Calculated properties

Within r2SCAN molecular dynamics, one impact of a neutral 25 eV Ar atom on monoclinic HfO2(-111) hydroxylated with 2.3 nm⁻² terminal and 2.3 nm⁻² bridging OH, then with 3.1 nm⁻² of the OH exchanged for Cl (incident along the normal, on a line that passes 0.33 Å from Hf 1.4 Å below the top and 1.66 Å from O 0.9 Å below the top, slab at 0 K, depths below the host's highest atom, negative above it) (remark: one trajectory, not a mean) is found to have a depth of the projectile (at 38 fs) of -0.35 Å, a depth of the projectile (at 47 fs) of -0.96 Å, a depth of the projectile (at 56 fs) of -1.59 Å, a depth of the projectile (at 65 fs) of -2.22 Å, a depth of the projectile (at 83 fs) of -3.50 Å and a depth of the projectile (at 92 fs) of -4.14 Å.
One impact of a neutral 50 eV Ar atom on α-quartz SiO2(0001) with 9.7 geminal silanols per nm², after 9.7 exchanges per nm² of OH for F (incident along the normal, aimed at a point 0.1 Å from the highest Si atom, on a line that passes 0.91 Å from F 1.3 Å above the top and 0.10 Å from Si at the top, slab at 0 K, depths below the host's highest atom, negative above it) was studied in r2SCAN molecular dynamics (remark: one trajectory, not a mean), where its depth of the projectile (at 25.9 fs) equals -1.26 Å, its depth of the projectile (at 38 fs) equals -1.01 Å, its depth of the projectile (at 66.5 fs) equals -1.14 Å, its depth of the projectile (at 137.9 fs) equals -2.04 Å, its depth of the projectile (at 200.6 fs) equals -3.16 Å and its depth of the projectile (at 264.7 fs) equals -4.33 Å.